Calculated properties

According to HSE06, a substitutional boron impurity at the carbon site (BC) in 4H-SiC in P63mc (C(k) site, total magnetization 2 μ_B (q = +1) and 1 μ_B (q = 0)) (remark: such energies were too low in their lab check) has a classical (Franck-Condon) emission energy for radiative electron capture at charge +1 of 2.68 eV and an E_abs for hole photoemission to the valence band from q = +1 (vertical) of 0.46 eV.

According to r²SCAN, the hydrogen-oxygen pair (H_i–O_i) in beta-Si3N4 (total spin moment of 0 μB in the +1 charge state and 1 μB in the 0 charge state) (remark: one charge is never the lowest (negative U); such energies were too low in their lab check) has a classical (Franck-Condon) emission energy for radiative electron capture at charge +1 of 0.78 eV and an E_abs for hole photoemission to the valence band from q = +1 (vertical) of 4.20 eV.